Simulation summary

crystal	system	functional	remark	result
amorphous SiO2 terminated with free OH groups at 1.4 per nm²	etch step (*O)3Si(OH) + HF(g) + H2O(g) → (*O)2SiF(OH) + *OH + H2O(g) (HF breaking the Si-O back bond, with H2O as the proton's relay), surface Si with pre-reaction bonds to O of 1.62, 1.63, 1.65 and 1.66 Å, of which the 1.66 Å one breaks, lateral cell area 1.45 nm²	HSE06-D3(BJ)//r2SCAN+rVV10 with a ωB97M-V cluster correction	not checked against measurements; a lower adsorbed state, with the proton already passed, may exist; one patch of a glass that a learned potential made; one site of one small amorphous model; the surface is metastable, as it has a lower form	simultaneous adsorption energy of both reactant molecules (below zero when bound) -1.10 eV
Al(AsH3)(g) dissociating to Al(g) and AsH3(g)	-	B2GP-PLYP-D3(BJ)//ωB97X-D3(BJ)	not checked against measurements	BDE(0 K) 0.24 eV
β-Si3N4(0001) with 6.0 OH and 6.0 NH per nm²	(1-ethyl-1,4-cyclohexadiene)(ethylbenzene)ruthenium adsorbed, 1.50 nm² cell	r2SCAN+rVV10	not checked against measurements; the slab has a lower form	molecular adsorption energy (negative if bound) -0.91 eV
2×1-reconstructed clean Si(001)	reaction As (adatom) + Si (top layer) → As (top layer) + Si (adatom) (an adatom's exchange into the top layer), 2.36 nm² surface cell	RPBE//r2SCAN+rVV10	not checked against measurements; a bare dimer is flat rather than buckled in some state	reaction energy 0.00 eV
Ta_Mo substitutional defect in amorphous MoN	arithmetic mean over sites	RPBE on r2SCAN geometries	not checked against measurements; a learned potential made the glass; sites were chosen for an easy hop of the host's atom	ΔE‡ for the hop into a neighboring Mo vacancy 1.02 eV
elementary step CHCHCHCHCHCO* + * → CCHCHCHCHCO* + H* on Rh(111)	-	rev-vdW-DF2	-	breaking C-H bond distance at the TS 1.58 Å; abs(ν_imag) at the TS, rigid slab 780 cm⁻¹; net atomic Bader charges summed over the adsorbate in the transition state -0.71 e; zero-point energy correction to the forward activation energy -0.13 eV
gaseous GeCl2(NH3)	name: amminedichlorogermanium	binary-encounter-Bethe (BEB) theory on Hartree-Fock orbitals with an ωB97M-V threshold	not checked against measurements	σ_ion (total, electron impact, 70 eV) 13.0 Å²; σ_ion (total, electron impact, 100 eV) 12.3 Å²; σ_ion (total, electron impact, 200 eV) 9.41 Å²; σ_ion (total, electron impact, 500 eV) 5.36 Å²; σ_ion (total, electron impact, 1000 eV) 3.20 Å²
Σ19 (32-50) twin boundary in WC-type MoP	-	RPBE	not checked against measurements	GBE (grain boundary energy) 1.092 J/m²
bare Si(111), with adatoms and rest atoms (2×2)	surface Si atom (bonded to 3 Si; 0.7 Å below the surface's top heavy atom; one of 3 alike)	PBEsol ΔSCF on r2SCAN+rVV10 geometries	the real surface's full reconstruction is left out	Si 2p3/2 CEBE (vs. vacuum, calibrated to one measured line) 103.42 eV; Si 2p3/2 chemical shift referenced to the substrate's own Si 2p3/2 line -0.80 eV
amorphous InGaZnO4 (cooled at 270 K/ps)	In atom (neighbours O at 2.11, 2.15, 2.18, 2.29 and 2.55 Å; nearest metal In at 2.83 Å; 4.73 Å from the defect) with the most spin in its sphere at an O vacancy holding one H (charge 0; as H on metal; the missing O was bonded to 1 In, 1 Ga and 1 Zn; nearest metals Zn at 1.4 Å, Ga at 2.0 Å, In at 3.0 Å, In at 3.2 Å and Ga at 3.3 Å)	r2SCAN meta-GGA	a learned potential made the glass; it may ionize in a larger cell; this form is never the stable one in HSE06	s-channel spin population in the atom's projector augmented-wave sphere 0.099 electrons; atomic p spin population (PAW sphere) 0.063 electrons; local d spin magnetization in the PAW sphere 0.009 electrons
amorphous phase of In-Ga-Zn-O with 1:1:2 cation stoichiometry	H atom (neighbours Zn at 1.67 Å (which has 3 O), Zn at 1.68 Å (4 O); nearest O at 2.91 and 2.95 Å) at an O vacancy holding one H (charge 0; as H on metal; the missing O was bonded to 1 In and 2 Zn; nearest metals Zn at 1.8 Å, Zn at 2.2 Å, Zn at 2.8 Å, In at 3.0 Å and Zn at 3.3 Å)	r2SCAN meta-GGA	not checked against measurements; a learned potential made the glass; it may ionize in a larger cell; this form is never the stable one in HSE06	isotropic hyperfine constant A_iso of ¹H 31.4 MHz; ¹H hyperfine coupling tensor principal component (smallest in magnitude) 29.3 MHz; principal ¹H hyperfine coupling constant of intermediate magnitude 29.6 MHz; ¹H HFCC (largest-magnitude principal component) 35.2 MHz
gas-phase ligand exchange via proton transfer Zn(C2H5)2 + CH3CH(CH3)OH → Zn(CH3CH(CH3)O)(C2H5) + C2H6	-	ωB97X-D3(BJ)	-	length of the newly formed Zn–O bond in the first product 1.78 Å; Mayer bond index for the Zn-O bond formed in the first product 0.89; Hirshfeld charge of Zn in the first product 0.53 e; H-C bond length in the second product (bond formed by the reaction) 1.10 Å; MBO of the newly formed H–C bond in product 2 0.98
gaseous MoClBr	name: bromochloromolybdenum	binary-encounter-Bethe (BEB) theory on Hartree-Fock orbitals with an ωB97M-V threshold	not checked against measurements; Hartree-Fock's electronic state may differ from DFT's	σ_ion (total, electron impact, 10 eV) 0.101 Å²; σ_ion (total, electron impact, 12 eV) 0.542 Å²; σ_ion (total, electron impact, 15 eV) 2.39 Å²; σ_ion (total, electron impact, 20 eV) 5.48 Å²; σ_ion (total, electron impact, 30 eV) 9.04 Å²; σ_ion (total, electron impact, 50 eV) 11.6 Å²
amorphous Al2O3 with 7.2 OH per nm²	band of the antisymmetric C-H stretch of CH3 bonded to Si (6 modes per cell) at the reacting site after the step O-H* + SiMe3(NMe2) → O-SiMe3* + HNMe2, 1.1 nm² cell	r2SCAN+rVV10	such values missed their lab check in r2SCAN+rVV10; one small patch, and a learned potential made the glass; the product may have lower forms	lowest harmonic frequency in the band 3080 cm⁻¹; maximum harmonic wavenumber among the band's modes 3092 cm⁻¹
amorphous In-Ga-Zn oxide (In:Ga:Zn = 1:3:2)	O atom (bonded to 1 In, 1 Ga and 2 Zn; 2.62 Å from the defect) at interstitial H (charge +1; as a hydroxyl; nearest metals Ga at 2.4 Å, Zn at 2.6 Å, In at 2.6 Å, Ga at 2.7 Å and Zn at 2.9 Å)	r2SCAN meta-GGA	not checked against measurements; a learned potential made the glass; without the cell's charged background, about 0.2 eV higher per unit of positive charge; with the core hole its sign may differ	O 1s binding energy shift without final-state effects, relative to the O average in the defect-free film 0.47 eV; initial-state chemical shift of the O 1s XPS binding energy from the same atom's defect-free value 0.01 eV
gaseous CoI2	name: cobalt diiodide	r2SCAN-D4//ωB97X-D3(BJ)	not checked against measurements; a ground state's spin is unsure	adiabatic ionization energy 8.83 eV